{"compound": "ZnSi2O5", "space_group": "P21/c", "method": "r2SCAN+rVV10", "magnetic moment per atom [μB per atom]": 0.00}
{"compound": "YTiN2", "space_group": "C2/m", "method": "r²SCAN", "magnetic moment per atom [μB per atom]": 0.00}